Simulation summary

* NH3 adsorbed on TiN(111), with a full layer of O in the places of the next N, coverage 1.08 per nm², intact: r2SCAN+rVV10 (remark: an idealized termination) shortest adsorbate–surface N–Ti distance 2.21 Å, largest change in d(N–H) from the free to the adsorbed molecule 0.002 Å